Calculated properties

crystal; space group; case; method; remark; result
In2SiTe6; C2/c; conduction-band electrons; r²SCAN + spin-orbit coupling; The undoped crystal's own electrons and holes change the coefficient by 10 μV/K or more up to 10¹⁹ per cm³ at 900 K, and the second set's often at heavier doping and lower temperature too. Those values hang on the gap, and on giving electrons and holes the same relaxation time. r2SCAN usually makes a gap too narrow. HSE06 gives these bands a gap of 1.22 eV; "Seebeck coefficient (1e+18 cm⁻³ doping, 600 K) -631 μV/K; Seebeck coefficient (1e+19 cm⁻³ doping, 600 K) -434 μV/K; Seebeck coefficient (1e+20 cm⁻³ doping, 600 K) -239 μV/K; Seebeck coefficient (1e+21 cm⁻³ doping, 600 K) -62 μV/K"
β-silver gallium oxide; -; -; r²SCAN; -; "largest component of the Pockels tensor 16.3 pm/V; maximum n³r 174 pm/V; maximum electro-optic figure of merit n³r/ε (ε along the field) 16.1 pm/V"
Ca6GeO8; Fm-3m; -; r²SCAN; -; "mean Ca on-site force constant 156 N/m; mean Ge on-site force constant 321 N/m; mean O on-site force constant 153 N/m"
AlInCu2Te4; I-42m; -; r²SCAN + spin-orbit coupling; The undoped crystal's own electrons and holes change the coefficient by 10 μV/K or more up to 10¹⁸ per cm³ at 600 K and up to 10¹⁹ at 900 K, and the second set's often at heavier doping and lower temperature too. Those values, of which some even have their sign reversed, hang on the gap, and on giving electrons and holes the same relaxation time. r2SCAN usually makes a gap too narrow. HSE06 gives these bands a gap of 1.00 eV; "S (undoped, τ ∝ 1/DOS, 300 K) -643 μV/K; S (undoped, τ ∝ 1/DOS, 600 K) -365 μV/K; S (undoped, τ ∝ 1/DOS, 900 K) -256 μV/K"
BaCaSn2O6; Pmn21; -; r²SCAN; -; "spontaneous polarisation 4.7 μC/cm²; switching energy barrier ΔE (upper limit) 17.5 meV atom⁻¹; polar well depth ΔE per atom (upper bound) 17.5 meV atom⁻¹; upper bound on the ideal switching field 91.1 MV/cm; E_nonpolar − E_polar 17.5 meV atom⁻¹"
AgCaSb; P63mc; at a temperature of 300 K; r²SCAN+rVV10; -; "frequency at 50% cumulative lattice thermal conductivity for 100 nm grains 51 cm⁻¹; frequency at 90% cumulative lattice thermal conductivity for 100 nm grains 175 cm⁻¹"
RbF·H2O; Pnma; holes; r²SCAN + spin-orbit coupling; The holes are so heavy that they may hop rather than move in bands, which the calculation assumes; "(S²σ/τ)_max at T = 300 K 7.1 ×10¹⁰ W/(m K² s); (S²σ/τ)_max at T = 600 K 7.1 ×10¹⁰ W/(m K² s); (S²σ/τ)_max at T = 900 K 6.1 ×10¹⁰ W/(m K² s)"
lithium tetrachlorogallate; P21/c; hole-type charge carriers; r²SCAN + spin-orbit coupling; The holes are so heavy that they may hop rather than move in bands, which the calculation assumes; "(S²σ/τ)_max at T = 300 K 7.8 ×10¹⁰ W/(m K² s); (S²σ/τ)_max at T = 600 K 9.9 ×10¹⁰ W/(m K² s); (S²σ/τ)_max at T = 900 K 9.5 ×10¹⁰ W/(m K² s)"
Mo5Cu4O17; P-1; conduction-band electrons; r²SCAN + spin-orbit coupling; "The undoped crystal's own electrons and holes change the coefficient by 10 μV/K or more up to 10¹⁸ per cm³ at 600 K and up to 10¹⁹ at 900 K, and the second set's often at heavier doping and lower temperature too. Those values hang on the gap, and on giving electrons and holes the same relaxation time. r2SCAN usually makes a gap too narrow. HSE06 gives these bands a gap of 1.66 eV; The electrons are so heavy that they may hop rather than move in bands, which the calculation assumes"; "(S²σ/τ)_max at T = 300 K 4.1 ×10¹⁰ W/(m K² s); (S²σ/τ)_max at T = 600 K 4.5 ×10¹⁰ W/(m K² s); (S²σ/τ)_max at T = 900 K 5.1 ×10¹⁰ W/(m K² s)"
Ag3(SO4)F; P-43m; electrons; r²SCAN + spin-orbit coupling; -; "(S²σ/τ)_max at T = 300 K 2.7 ×10¹⁰ W/(m K² s); (S²σ/τ)_max at T = 600 K 7.7 ×10¹⁰ W/(m K² s); (S²σ/τ)_max at T = 900 K 14 ×10¹⁰ W/(m K² s)"
Yb2O2S; P-3m1; -; r²SCAN; -; net spin moment 0.00 μB per atom
C12H2AgBr2N4; P-1; hole-type charge carriers; r²SCAN + spin-orbit coupling; The undoped crystal's own electrons and holes change the coefficient by 10 μV/K or more up to 10¹⁸ per cm³ at 300 K, up to 10²⁰ at 600 K and up to 10²⁰ at 900 K, and the second set's often at heavier doping and lower temperature too. Those values hang on the gap, and on giving electrons and holes the same relaxation time. r2SCAN usually makes a gap too narrow. HSE06 gives these bands a gap of 0.55 eV; "(S²σ/τ)_max at T = 300 K 11 ×10¹⁰ W/(m K² s); (S²σ/τ)_max at T = 600 K 12 ×10¹⁰ W/(m K² s); (S²σ/τ)_max at T = 900 K 8.2 ×10¹⁰ W/(m K² s)"